Computed values

According to PBEsol, monoclinic CuPdZn$_4$ (space group C2/m, No. 12) has a bulk modulus of 133 GPa.

At the HSE06+D3(BJ) level, monoclinic AgAsSr$_4$ (space group P2/m, No. 10) shows a bulk modulus of 20 GPa.

According to r2SCAN, orthorhombic Au$_2$O$_3$ (auric oxide) (space group Fdd2, No. 43) has a bulk modulus of 103 GPa.

At the PBEsol level, V6RuMo (space group P4/mmm) shows a bulk modulus of 231 GPa.